DFT results

Q: What does HSEsol give for SrLaPt2P2 (P-3m1) (-2% biaxial strain in the (0001) plane)?
A: The calculated energy band gap is 0.0 eV.